According to HSE06, orthorhombic RbCu2I3 (No. 62) has a theoretical widest DOS gap near the Fermi level EF of 3.507 eV and a theoretical HOMO-LUMO energy gap ΔEHL of 3.507 eV.

At the LDA level, Br incorporated on the S sublattice (Br_S) (2-fold site) in monoclinic PdGeS2Se (No. 12) (1 in 12) shows a theoretical widest DOS gap near the Fermi level EF of 0.903 eV and a theoretical HOMO-LUMO energy gap ΔEHL of 0.000 eV.

According to PBEsol, P incorporated on the Te sublattice (P_Te) (next to 2 Ac, 3 Na and 1 Sb) in monoclinic Na2AcSbTe4 (No. 10) (1 in 16) has a theoretical widest DOS gap near the Fermi level EF of 0.938 eV and a theoretical HOMO-LUMO energy gap ΔEHL of 0.000 eV.

According to LDA, trigonal Pb3Sn3SSe5 (No. 156) has a theoretical widest DOS gap near the Fermi level EF of 0.272 eV and a theoretical HOMO-LUMO energy gap ΔEHL of 0.272 eV.

According to RS-DDH, Mg incorporated on the Sc sublattice (Mg_Sc) in orthorhombic NaScP2S6 (No. 43) (1 in 4) has a theoretical widest DOS gap near the Fermi level EF of 3.489 eV, a theoretical HOMO-LUMO energy gap ΔEHL of 0.357 eV, a total magnetization of the cell of 1 μ_B and a maximum spin magnetic moment on a single atom of 0.069 μ_B.

According to HSE06, N substituting for O (site 2 of 3) in Bi3GaO6 (P21/c) (1 in 24) (remark: doubtful) has a theoretical widest DOS gap near the Fermi level EF of 1.473 eV.

According to PBEsol+D3(BJ), As incorporated on the Se sublattice (As_Se) (6-fold site) in rhombohedral Sb2Se2Te (No. 160) (1 in 14) has a theoretical widest DOS gap near the Fermi level EF of 0.442 eV and a theoretical HOMO-LUMO energy gap ΔEHL of 0.000 eV.

According to HSE06, Ge incorporated on the Ga sublattice (Ge_Ga) in tetragonal GaAl4As2Sb3 (No. 119) (1 in 5) has a theoretical widest DOS gap near the Fermi level EF of 1.078 eV and a theoretical HOMO-LUMO energy gap ΔEHL of 0.000 eV.

At the HSE06+D3(BJ) level, Si incorporated on the Ga sublattice (Si_Ga) (site 3 of 4) in hexagonal ordered GaSe0.25S0.75 (No. 187) (1 in 32) shows a theoretical widest DOS gap near the Fermi level EF of 1.766 eV and a theoretical HOMO-LUMO energy gap ΔEHL of 0.000 eV.

At the r2SCAN50 level, neutral antisite Hg on the Cd sublattice (Hg_Cd) in tetragonal CdHg2ZnTe4 (No. 111) (32-atom cell) shows a theoretical widest DOS gap near the Fermi level EF of 3.095 eV and a theoretical HOMO-LUMO energy gap ΔEHL of 3.095 eV.

According to HSE06, In incorporated on the Ge sublattice (In_Ge) in monoclinic Ta2GeO6 (No. 9) (1 in 4) has a theoretical widest DOS gap near the Fermi level EF of 1.449 eV, a theoretical HOMO-LUMO energy gap ΔEHL of 1.449 eV, a total magnetization of the cell of 1 μ_B and a maximum spin magnetic moment on a single atom of 0.235 μ_B.

According to HSE06, Cs substituting for K in KIBr6 (C2/m) (1 in 4) has a theoretical widest DOS gap near the Fermi level EF of 2.350 eV and a theoretical HOMO-LUMO energy gap ΔEHL of 2.350 eV.

According to HSE06, a neutral interstitial H atom (H_i) in tetragonal Tl2PtCl5Br (No. 107) (36-atom cell) has a theoretical widest DOS gap near the Fermi level EF of 1.790 eV, a theoretical HOMO-LUMO energy gap ΔEHL of 1.790 eV, a total magnetization of the cell of 1 μ_B and a maximum spin magnetic moment on a single atom of 0.480 μ_B.

According to PBEsol, Sb incorporated on the Te sublattice (Sb_Te) in a sheet of Mo2SSe2Te (12.5% Sb) has a theoretical widest DOS gap near the Fermi level EF of 1.051 eV and a theoretical HOMO-LUMO energy gap ΔEHL of 0.102 eV.

According to sX-LDA, pyrite-type SiN2 has a theoretical widest DOS gap near the Fermi level EF of 6.628 eV and a theoretical HOMO-LUMO energy gap ΔEHL of 6.628 eV.

According to HSE12, Y incorporated on the Ca sublattice (Y_Ca) in monoclinic CaCr2O6 (No. 12) (1 in 4) has a theoretical widest DOS gap near the Fermi level EF of 1.305 eV, a theoretical HOMO-LUMO energy gap ΔEHL of 0.000 eV, a total magnetization of the cell of 9 μ_B and a maximum spin magnetic moment on a single atom of 1.662 μ_B.

At the LDA level, Zr incorporated on the Al sublattice (Zr_Al) in chalcopyrite copper aluminium disulphide (1 in 10) shows a theoretical widest DOS gap near the Fermi level EF of 1.610 eV and a theoretical HOMO-LUMO energy gap ΔEHL of 0.200 eV. Measurements on undoped CuAlS2 (chalcopyrite, I-42d) find a band gap of 3.5 eV (298 K).

At the HSE03 level, Pb incorporated on the Cd sublattice (Pb_Cd) in sphalerite-type cadmium(II) selenide (1 in 16) shows a theoretical widest DOS gap near the Fermi level EF of 1.111 eV and a theoretical HOMO-LUMO energy gap ΔEHL of 1.111 eV. Experiment gives undoped CdSe (sphalerite, F-43m) a band gap of 1.7 eV (300 K, direct).

According to PBE0, rhombohedral Cu3VS3Se (No. 160) has a theoretical widest DOS gap near the Fermi level EF of 2.633 eV and a theoretical HOMO-LUMO energy gap ΔEHL of 2.633 eV.

According to HSE06, a neutral interstitial O atom (O_i) in tetragonal ordered Cd0.5Zn0.5Te (No. 115) (32-atom cell) (remark: doubtful) has a theoretical widest DOS gap near the Fermi level EF of 1.789 eV and a theoretical HOMO-LUMO energy gap ΔEHL of 1.789 eV.

At the HSE06 level, SnGe3S2Te2 (Pm) shows a theoretical widest DOS gap near the Fermi level EF of 0.416 eV and a theoretical HOMO-LUMO energy gap ΔEHL of 0.416 eV.

According to DD-RSH-CAM, Ga incorporated on the Si sublattice (Ga_Si) in zircon (ZrSiO4) (1 in 6) has a theoretical widest DOS gap near the Fermi level EF of 6.823 eV, a theoretical HOMO-LUMO energy gap ΔEHL of 0.000 eV, a total magnetization of the cell of 1 μ_B and a maximum spin magnetic moment on a single atom of 0.158 μ_B. In the lab, undoped ZrSiO4 (body-centred tetragonal, I41/amd) shows a band gap of 6.5 eV (approximate).

At the HSE06 level, a neutral Ga vacancy (site 1 of 6) in InGa6Sb7 (P1) (28-atom cell) shows a theoretical widest DOS gap near the Fermi level EF of 0.428 eV and a theoretical HOMO-LUMO energy gap ΔEHL of 0.000 eV.

At the HSEsol level, tetragonal zirconium orthogermanate (ZrGeO4) (No. 141) shows a theoretical widest DOS gap near the Fermi level EF of 6.261 eV and a theoretical HOMO-LUMO energy gap ΔEHL of 6.261 eV.